DFT results

r2SCAN+rVV10 gives Sb on Cd's site in Mg3CdTe4 (space group P-43m) (an ordered alloy) a d_min(Sb–Te), q = -1 of 2.98 Å and a displacement of Sb from the lattice site in charge state -1 of 1.14 Å.